First-principles data

According to TASK, Sn$_{3}$Si$_{6}$C (Cm) has a m$_{h}$* (harmonic average over directions) of 0.180 m0.
At the LDA level, Sn$_{3}$GeS$_{4}$ (Pm) shows a m$_{h}$* (harmonic average over directions) of 0.239 m0, a Voigt–Reuss–Hill shear modulus of 27.40 GPa, a VRH-averaged elastic modulus E of 67.96 GPa and a Poisson's ratio (Voigt–Reuss–Hill average) of 0.240.
At the optPBE-vdW level, the cesium aluminum vanadium telluride Cs$_{2}$AlVTe$_{4}$ (C2) (remark: doubtful) shows a m$_{h}$* (harmonic average over directions) of 1.677 m0.
According to MS-PBEl, the silver copper titanium telluride Ag$_{2}$Cu$_{2}$TiTe$_{4}$ (I$\bar{4}$2m) has a m$_{h}$* (harmonic average over directions) of 0.565 m0.
According to TASK, AlZnPS (R3m) has a m$_{h}$* (harmonic average over directions) of 0.419 m0.
According to r2SCAN, Cs3F2Cl (P-3m1) (remark: doubtful) has a m$_{h}$* (harmonic average over directions) of 4.280 m0.
At the mTASK level, the cadmium mercury zinc sulfide CdHg$_{2}$Zn$_{2}$S$_{5}$ (R3m) shows a m$_{h}$* (harmonic average over directions) of 0.468 m0.
At the r2SCAN level, the francium zinc phosphide Fr$_{4}$ZnP$_{2}$ (R$\bar{3}$m) shows a m$_{h}$* (harmonic average over directions) of 1.052 m0.
According to r2SCAN, the lead mercury telluride Pb$_{3}$HgTe$_{4}$ (R3m) has a m$_{h}$* (harmonic average over directions) of 0.450 m0.
At the LMBJ level, PtSrAs$_{2}$O$_{8}$ (C2/m) (remark: doubtful) shows a m$_{h}$* (harmonic average over directions) of 3.055 m0.
According to LDA, ZnCd$_{3}$STe$_{3}$ (R3m) (remark: doubtful: the gap is so narrow that the bands may be inverted) has a m$_{h}$* (harmonic average over directions) of 0.106 m0.
According to LMBJ, the potassium sodium sulfide KNaS (P6$_{3}$/mmc) has a m$_{h}$* (harmonic average over directions) of 1.504 m0.
According to r2SCAN+D3(BJ)-ATM, SnInYSrO$_{6}$ (R3) (remark: doubtful) has a m$_{h}$* (harmonic average over directions) of 2.584 m0.
At the LDA level, ScNiAs (F-43m) shows a m$_{h}$* (harmonic average over directions) of 0.322 m0, a Voigt–Reuss–Hill shear modulus of 80.51 GPa, a VRH-averaged elastic modulus E of 202.8 GPa, a c$_{11}$ of 241.6 GPa and a c$_{12}$ of 89.97 GPa.
According to MGGAC, Ag$_{2}$MgGeS$_{4}$ (P$\bar{4}$2m) has a m$_{h}$* (harmonic average over directions) of 1.526 m0.
At the mBEEF level, the rubidium cadmium oxide Rb$_{2}$CdO$_{2}$ (I4/mmm) shows a m$_{h}$* (harmonic average over directions) of 2.514 m0.
At the LDA level, the scandium gallium gold oxide ScGaAu$_{2}$O$_{6}$ (P2/m) shows a m$_{h}$* (harmonic average over directions) of 2.285 m0.
According to PBEsol, CaCdZnTe2Se (C2) has a m$_{h}$* (harmonic average over directions) of 0.999 m0.
According to r2SCAN, Mg3ZnSe4 (I-42m) has a m$_{h}$* (harmonic average over directions) of 0.495 m0.
At the r2SCAN level, PbSn$_{2}$SiO$_{8}$ (Cmmm) shows a m$_{h}$* (harmonic average over directions) of 1.702 m0, a Voigt–Reuss–Hill shear modulus of 101.0 GPa, a VRH-averaged elastic modulus E of 260.8 GPa, a Poisson's ratio (Voigt–Reuss–Hill average) of 0.292 and a polycrystalline longitudinal elastic wave velocity v$_{l}$ of 6.849 km s⁻¹.
At the HSE06 level, the gadolinium rubidium thallium sulfide Gd$_{3}$Rb$_{2}$TlS$_{6}$ (C2/m) shows a m$_{h}$* (harmonic average over directions) of 1.334 m0, a Voigt–Reuss–Hill shear modulus of 27.01 GPa, a VRH-averaged elastic modulus E of 67.32 GPa, a frequency of the highest optical mode at Γ in the computed cell of 265.0 cm^-1, a maximum local spin moment of 7.018 μB and a mixing energy relative to GdTlS$_{2}$ and GdRbS$_{2}$ in the R$\bar{3}$m structure of -2.363 meV per atom.
According to r2SCAN+D3(BJ), ZnCu$_{2}$SiSSe$_{3}$ (Cm) has a m$_{h}$* (harmonic average over directions) of 0.400 m0.
At the r2SCAN level, CdInAsS (R3m) shows a m$_{h}$* (harmonic average over directions) of 0.119 m0.
According to PBEsol, Al2SSe2 (Cm) has a m$_{h}$* (harmonic average over directions) of 0.798 m0, a Voigt–Reuss–Hill shear modulus of 20.07 GPa, a VRH-averaged elastic modulus E of 49.81 GPa, a Poisson's ratio (Voigt–Reuss–Hill average) of 0.241 and a polycrystalline longitudinal elastic wave velocity v$_{l}$ of 4.120 km s⁻¹.